PBEsol gives BaMgIn3 (space group I-4m2) (remark: without LO-TO splitting) a highest-frequency Γ mode without LO–TO splitting of 197 1/cm.
PBEsol predicts that YLuPBiO8 (space group I-4m2) has an average electron effective mass of 0.56 m0.
HSE06 predicts that La$_{2}$BaSe$_{3}$ (space group P$\bar{3}$m1) has a formation energy per atom of -2.2 eV per atom.
PBEsol gives Ru$_{6}$WTi (space group P4/mmm) (remark: without LO-TO splitting) a highest-frequency Γ mode without LO–TO splitting of 235 1/cm.